With HSE06, we obtain for a neutral vacancy on the zinc sublattice (V(Zn)) (site 4 of 5) in rhombohedral Be2Zn5S4Se3 (R3m, no. 160) (56 atoms per supercell, pure elements as reference) (remark: doubtful: it includes the strain energy of another functional's geometry) a ΔEf of 4.0 eV.
With r2SCAN+D3(BJ), we obtain for monoclinic Hf2Se3Te (C2/m, no. 12) a unit-cell edge length a of 26.56 Å, a cell parameter along the b axis of 3.797 Å and a lattice parameter c of 6.585 Å.
With HSE06, we obtain for arsenic incorporated on the selenium sublattice (As(Se)) in orthorhombic Hg4SSe2Te (Pmm2, no. 25) (site fraction 1/8) a calculated HOMO-LUMO gap of 0.000 eV.
Calculations on tetragonal Lu2Ni2Sn (P4/mbm, no. 127) with r²SCAN yield a calculated band gap of 0.0 eV.
With PBEsol, we obtain for orthorhombic NbWRh2Ni4 (Cmmm, no. 65) a near-Fermi-level density of states (DOS, window half-width ≈ 0.4 eV) of 0.926 states/eV per atom and a ΔH_mix relative to WRhNi2 (P4/mmm) and NbRhNi2 (P4/mmm) of 6.404 meV atom⁻¹.
With HSE06, we obtain for the hexagonal Sc2NS (11-20) surface (P63/mmc, no. 194) (5.0-Å-thick slab) a near-Fermi-level density of states (DOS, window half-width ≈ 0.2 eV) of 0.514 states/eV per atom.
Calculations on magnesium incorporated on the aluminum sublattice (Mg(Al)) (site 4 of 5) in monoclinic In3Al5N8 (Cm, no. 8) (site fraction 1/10) with r²SCAN yield a unit-cell edge length a of 12.03 Å, a cell parameter along the b axis of 3.256 Å, a lattice parameter c of 11.46 Å, an average bond length at the dopant site (4 nearest neighbors) of 2.085 Å and a change in cell volume per atom of 1.404 %.
Calculations on the ilmenite-type NiTiO3 (11-20) surface (5.0-Å-thick slab) with HSE06 (remark: not the ground state) yield a net spin moment of 0.4 μB/atom.
With HSE06, we obtain for the trigonal Ag3ZnAl6 (10-10) surface (P-3m1, no. 164) (5.1-Å-thick slab) an electron work function of 4.4 eV.
Calculations on the orthorhombic Ti2NbVO8 (010) surface (Imm2, no. 44) (9.8-Å-thick slab) with r²SCAN yield a net spin moment of 0.2 μB/atom.
Calculations on manganese incorporated on the hafnium sublattice (Mn(Hf)) in 1T-HfS2 (site fraction 1/9) with PBEsol+SOC yield a total magnetic moment per cell of 3 μ_B, a largest local magnetic moment (spin contribution) of 2.911 μ_B and a largest absolute orbital contribution to an atom's magnetic moment of 0.003 μ_B.
Calculations on FeO (Fm-3m) with r²SCAN yield a unit-cell edge length a of 4.266 Å, a calculated density of 6.145 g/cm3, an average nearest-neighbor distance ⟨dNN⟩ of 2.133 Å and a mean bond length at the Fe site for 6-fold coordination of 2.133 Å. Experimentally, FeO (Fm-3m) has a = 4.332 Å (face-centred cubic) and a density of 6 g/cm³ (wuestite).
Calculations on a neutral vacancy on the tantalum sublattice (V(Ta)) in orthorhombic MgTa2N4 (Cmcm, no. 63) (42 atoms per supercell, pure elements as reference) with r²SCAN (remark: doubtful) yield a ΔEf of 12.0 eV.
With r2SCAN+rVV10, we obtain for cobalt incorporated on the vanadium sublattice (Co(V)) in trigonal V2AlF9 (P-3m1, no. 164) (site fraction 1/6) (remark: doubtful: the moment doesn't fit the electron count, so bands are partly filled on this k-mesh) a total magnetic moment per cell of 12.19 μ_B and a largest local magnetic moment (spin contribution) of 2.758 μ_B.
Calculations on Heusler TiCu2Al with TM yield a near-Fermi-level density of states (DOS, window half-width ≈ 0.4 eV) of 0.436 states/eV per atom.
Calculations on manganese incorporated on the nickel sublattice (Mn(Ni)) in tetragonal Fe2NiZnN (P4/mmm, no. 123) (doped with 25% manganese) with r2SCAN+rVV10 yield a near-Fermi-level density of states (DOS, window half-width ≈ 0.4 eV) of 0.500 states/eV per atom, a spin polarization near EF of -61.63 %, a total magnetic moment per cell of 23.32 μ_B and a largest local magnetic moment (spin contribution) of 3.133 μ_B.
Calculations on the monoclinic RbAgO2 (100) surface (C2/c, no. 15) (9.8-Å-thick slab) with vdW-DF-C09 yield an ionization potential of 4.9 eV.
With r²SCAN, we obtain for a neutral lutetium self-interstitial (Lu(i)) in hexagonal Lu2O2Se (P63/mmc, no. 194) (30-atom supercell) a total magnetic moment per cell of 1.004 μ_B and a largest local magnetic moment (spin contribution) of 0.024 μ_B.
Calculations on a (100)-oriented slab of Hf4Se (roughly 8 Å in thickness, outermost Hf sites occupied by Ti) with r²SCAN yield a net spin moment of 0.3 μB/atom.
Calculations on a (10-10)-oriented slab of MgLaPd2Ge2 (ca. 8 Å thick, in the ordered crystal's own setting, outermost Pd sites occupied by Pt) with HSE06 yield a calculated band gap of 0.0 eV.
Calculations on neutral phosphorus on the arsenic site (P(As)) (next to 4 In) in orthorhombic In7GaP4As4 (Pmm2, no. 25) (32 atoms per supercell, pure elements as reference) with r2SCAN+D3(BJ)-ATM yield a ΔEf of 0.0 eV.
With PBEsol, we obtain for orthorhombic V2Pd (Fmmm, no. 69) a volume of 14 Å3/atom.
Calculations on the (10-10) surface of Sc2Zn3Al (P63/mmc) (13.6 Å film) with LDA yield a calculated band gap of 0.0 eV.
Calculations on monoclinic MoReS4 (Pc, no. 7) with r2SCAN+D3(BJ) yield a unit-cell edge length a of 6.387 Å, a cell parameter along the b axis of 6.365 Å, a lattice parameter c of 5.468 Å, a calculated density of 6.400 g/cm3, an average nearest-neighbor distance ⟨dNN⟩ of 2.376 Å and a cell angle beta (conventional cell) of 106.7 degrees.
Calculations on a substitutional palladium impurity (Pd(Fe)) in bcc Fe (doped with 3.12% palladium) with r²SCAN yield a unit-cell edge length a of 2.877 Å, an average bond length at the dopant site (8 nearest neighbors) of 2.543 Å and a change in cell volume per atom of 1.002 %.
Calculations on the rhombohedral MgSc2Hf (10-10) surface (R-3m, no. 166) (5.5-Å-thick slab) with HSE06 (remark: doubtful: it includes the strain energy of another functional's geometry) yield a surface formation energy of 1.3 J/m².
Calculations on the (001) surface of Mg2PdSn2 (I41/amd) (19.6 Å film) with r2SCAN+D3(BJ)-ATM yield a near-Fermi-level density of states (DOS, window half-width ≈ 0.2 eV) of 0.312 states/eV per atom.
With r2SCAN+rVV10, we obtain for a substitutional silver impurity (Ag(S)) in trigonal S (P3221, no. 154) (site fraction 1/54) a calculated largest gap near EF of 0.920 eV and a calculated HOMO-LUMO gap of 0.351 eV. In experiments on undoped S (orthorhombic, Fddd), the band gap is 2.6 eV.
With TM, we obtain for the rhombohedral ZnAlSbTe (11-20) surface (R3m, no. 160) (8.7-Å-thick slab) an ionization potential of 5.1 eV.
With PBEsol+DMFT, we obtain for tetragonal RbK2MoSe4 (I-42m, no. 121) a largest local d moment surviving at long times in the paramagnet of 0.859 μ_B, a largest instantaneous d-electron local moment of 1.894 μ_B and a quasiparticle mass renormalisation of 1.584.
With r2SCAN+D3(BJ)-ATM, we obtain for trigonal GeBiTe3 (P-31m, no. 162) an E_form of -0.2 eV atom⁻¹.
With rSCAN, we obtain for cubic Sr8N4O (F-43m, no. 216) an electron effective mass of 0.77 m_e.